{"formula": "W_4 on clean GaN(10-10)", "case": "lowest-energy isomer identified, without surface reaction", "xc": "HSE06+D3(BJ)//r²SCAN+rVV10", "remark": "the same calculation in r2SCAN+rVV10 missed its lab check; rests on an intact structure that is metastable against reacting with the surface; the flat form isn't level", "−E_form per atom of the adsorbed cluster, relative to isolated adatoms (positive = stable) [eV]": 1.35, "average energy per atom needed to remove all atoms of the cluster from the surface to vacuum as free atoms [eV]": 5.43, "splitting energy into 2-atom + 2-atom adsorbed clusters [eV]": 2.20}
{"formula": "Sn_6 on clean tetragonal W₂N(001) (β-Mo₂N structure)", "case": "lowest-energy isomer identified, without surface reaction", "xc": "GGA-PBEsol", "remark": "the same calculation in r2SCAN+rVV10 missed its lab check; the surface is metastable, as it has a lower form", "−E_form per atom of the adsorbed cluster, relative to isolated adatoms (positive = stable) [eV]": -0.39, "energy required to detach a single atom from the cluster onto the bare surface as an isolated adatom [eV]": -1.02, "splitting energy into 4-atom + 2-atom adsorbed clusters [eV]": -0.17, "splitting energy into 3-atom + 3-atom adsorbed clusters [eV]": -0.36}
{"formula": "Fe_5 cluster on the clean m-HfO₂(-111) surface", "case": "lowest-energy isomer identified, without surface reaction", "xc": "GGA-PBEsol", "remark": "the same calculation in r2SCAN+rVV10 missed its lab check; rests on an intact structure that is metastable against reacting with the surface", "−E_form per atom of the adsorbed cluster, relative to isolated adatoms (positive = stable) [eV]": 1.70, "energy required to detach a single atom from the cluster onto the bare surface as an isolated adatom [eV]": 2.36}
{"formula": "3-atom cobalt nucleus on the clean distorted cubic TaN(100) surface", "case": "lowest-energy isomer identified, without surface reaction", "xc": "r²SCAN+rVV10", "remark": "this method missed its lab check; the slab's magnetism may be an artefact; a soft, vacancy-free slab, unlike the real crystal", "−E_form per atom of the adsorbed cluster, relative to isolated adatoms (positive = stable) [eV]": 0.62, "energy required to detach a single atom from the cluster onto the bare surface as an isolated adatom [eV]": 0.91, "average energy per atom needed to remove all atoms of the cluster from the surface to vacuum as free atoms [eV]": 3.50}
{"formula": "cluster of 5 Ti atoms on a 1L h-BN sheet", "case": "lowest-energy isomer identified, without surface reaction", "xc": "r²SCAN+rVV10", "remark": "this method missed its lab check", "−E_form per atom of the adsorbed cluster, relative to isolated adatoms (positive = stable) [eV]": 1.75, "energy required to detach a single atom from the cluster onto the bare surface as an isolated adatom [eV]": 2.50, "E/atom above the bulk metal [eV]": 2.30, "average energy per atom needed to remove all atoms of the cluster from the surface to vacuum as free atoms [eV]": 2.58, "splitting energy into 3-atom + 2-atom adsorbed clusters [eV]": 3.47}
{"formula": "a 2-atom Ir cluster on bare α-Al2O3(0001)", "case": "lowest form found, unreacted with the surface", "xc": "GGA-PBEsol", "remark": "the same calculation in r2SCAN+rVV10 missed its lab check; the flat form isn't level", "−E_form per atom of the adsorbed cluster, relative to isolated adatoms (positive = stable) [eV]": 1.77, "energy required to detach a single atom from the cluster onto the bare surface as an isolated adatom [eV]": 3.53, "E/atom above the bulk metal [eV]": 4.09, "average energy per atom needed to remove all atoms of the cluster from the surface to vacuum as free atoms [eV]": 4.29}
{"formula": "Rh_5 on Si(111):CH₃, one CH₃ per outermost Si atom", "case": "lowest-energy isomer identified, without surface reaction", "xc": "rev-vdW-DF2", "remark": "the same calculation in r2SCAN+rVV10 missed its lab check; may include a change of the surface itself; an atom lies within the surface; includes the cost of raising sunken adatoms to the surface", "−E_form per atom of the adsorbed cluster, relative to isolated adatoms (positive = stable) [eV]": -1.48}
{"formula": "Rh_2 cluster on 1L-WS₂", "case": "lowest-energy isomer identified, without surface reaction", "xc": "GGA-PBEsol", "remark": "the same calculation in r2SCAN+rVV10 missed its lab check", "−E_form per atom of the adsorbed cluster, relative to isolated adatoms (positive = stable) [eV]": 0.40, "energy required to detach a single atom from the cluster onto the bare surface as an isolated adatom [eV]": 0.79, "E/atom above the bulk metal [eV]": 2.71, "average energy per atom needed to remove all atoms of the cluster from the surface to vacuum as free atoms [eV]": 3.96}